Computed values

compound	space group	case	functional	remark	result
trigonal Hf2Ni4ZnIn	No. 164	(10-10) surface, 3.6 Å thick	optPBE-vdW	-	near-Fermi-level density of states (DOS, window half-width ≈ 0.2 eV) 0.935 states/eV per atom
hexagonal WCr2	No. 194	-	PET-OMat-S (machine-learned potential)	without LO-TO splitting	highest-frequency Γ mode without LO–TO splitting 380 cm-1